Calculated properties

Task: estimate the DFT-PBEsol result for Ce6Ga2NO in Fm-3m.
Answer: E_form -1.06 eV atom⁻¹

Task: estimate the DFT-PBEsol result for ordered CaIn1.5Ga0.5Te4 in Pm (+3.6% biaxial strain in the (010) plane).
Answer: calculated minimum direct band gap 0.920 eV